With transition-state theory on rev-vdW-DF2//r²SCAN+rVV10, we obtain for bis(cyclopentadienyl)ruthenium adsorbed on a full inhibitor layer of acetylacetone (enol) (bound by Hacac → C5H7O2* + ½ H2; 3.4 per nm²), less one molecule per cell, on bare TiN(100) (1.78 nm² cell, gas at 10 Pa) (remark: not checked against measurements; with estimated vibrations) a log10 of the equilibrium fractional coverage by the intact molecule, ignoring reactions (250 °C) of -8.6.
With transition-state theory on r²SCAN+rVV10, we obtain for Si2Cl6 adsorbed on methylated amorphous SiO₂ with 2.8 Si-CH₃/nm² and 1.4 OH/nm² (model of SiOCH) (1.45 nm² periodic slab, gas held at 10 Pa) (remark: not checked against measurements; one patch of a glass that a learned potential made; the slab may have a lower form) a log10 of the equilibrium fractional coverage by the intact molecule, ignoring reactions (250 °C) of -8.6.
Calculations on (cyclopentadienyl)tris(dimethylamido)hafnium adsorbed on a full inhibitor layer of isopropanol (bound by iPrOH → C3H7O* + ½ H2; 3.8 per nm²) on bare ruthenium(0001) (1.57 nm² periodic slab, gas held at 10 Pa) with transition-state theory on optB88-vdW//r²SCAN+rVV10 (remark: not checked against measurements; with estimated vibrations) yield a log10 of the equilibrium fractional coverage by the intact molecule, ignoring reactions (250 °C) of -8.2.
With transition-state theory on r²SCAN+rVV10, we obtain for bis(cyclopentadienyl)dimethylhafnium adsorbed on a full inhibitor layer of trimethoxy(propyl)silane (bound by Si(nPr)(OMe)3 → SiC5H13O2* + CH2O* + ½ H2; 2.0 per nm²) on bare W(110) (1.48 nm² cell, gas at 10 Pa) (remark: not checked against measurements; with estimated vibrations) a log10 of the equilibrium fractional coverage by the intact molecule, ignoring reactions (250 °C) of -7.0.
With transition-state theory on rev-vdW-DF2//r²SCAN+rVV10, we obtain for butanethiol adsorbed on clean NiSi(010) (Pnma setting, b the shortest axis) (1.13 nm² periodic slab, gas held at 10 Pa) (remark: not checked against measurements; the slab has a lower form) a log10 of the equilibrium fractional coverage by the intact molecule, ignoring reactions (250 °C) of -2.7.
Calculations on MoOCl4 adsorbed on amorphous Ta2O5 with 4.7 OH per nm² (1.27 nm² cell, gas at 10 Pa) with transition-state theory on HSE06-D3(BJ)//r²SCAN+rVV10 (remark: not checked against measurements; includes a surface proton's move; one patch of a glass that a learned potential made; the slab has a lower form) yield a log10 of the equilibrium fractional coverage by the intact molecule, ignoring reactions (250 °C) of 0.0.
Calculations on TaCl5 adsorbed on bare copper(111) (0.88 nm² periodic slab, gas held at 10 Pa) with transition-state theory on r²SCAN+rVV10 yield a log10 of the equilibrium fractional coverage by the intact molecule, ignoring reactions (250 °C) of 0.0.
With transition-state theory on optB88-vdW//r²SCAN+rVV10, we obtain for butanal adsorbed on a-Al₂O₃ (7.2 OH/nm²) (1.11 nm² periodic slab, gas held at 10 Pa) (remark: not checked against measurements; includes a surface proton's move; one patch of a glass that a learned potential made; the slab has a lower form) a log10 of the equilibrium fractional coverage by the intact molecule, ignoring reactions (250 °C) of -3.3.
Calculations on bis(acetylacetonato)dioxomolybdenum adsorbed on a-WO₃ with 4.1 OH/nm² (W native oxide model) (1.46 nm² periodic slab, gas held at 10 Pa) with transition-state theory on optB88-vdW//r²SCAN+rVV10 (remark: not checked against measurements; one patch of a glass that a learned potential made) yield a log10 of the equilibrium fractional coverage by the intact molecule, ignoring reactions (250 °C) of -0.4.
With transition-state theory on rev-vdW-DF2//r²SCAN+rVV10, we obtain for ZrCl4 adsorbed on NH₂/NH-terminated amorphous Si₃N₄ (4.3 NH₂/nm², 4.3 NH/nm²) (1.16 nm² periodic slab, gas held at 10 Pa) (remark: not checked against measurements; one patch of a glass that a learned potential made; the slab has a lower form) a log10 of the equilibrium fractional coverage by the intact molecule, ignoring reactions (250 °C) of 0.0.
Calculations on MoO2Cl2 adsorbed on a full inhibitor layer of HCOOH (bound by HCOOH → CHO2* + ½ H2; 7.2 per nm²) on bare molybdenum(110) (1.54 nm² periodic slab, gas held at 10 Pa) with transition-state theory on optB88-vdW//r²SCAN+rVV10 (remark: not checked against measurements; the adsorbed precursor is ionized, so this holds only at about one per cell; with estimated vibrations) yield a log10 of the equilibrium fractional coverage by the intact molecule, ignoring reactions (400 °C) of -7.4.
With transition-state theory on rev-vdW-DF2//r²SCAN+rVV10, we obtain for MoCl5 adsorbed on H-capped silicon (100)-(2×1) surface, one H on each atom of the dimers (1.18 nm² periodic slab, gas held at 10 Pa) (remark: not checked against measurements) a log10 of the equilibrium fractional coverage by the intact molecule, ignoring reactions (250 °C) of -6.4.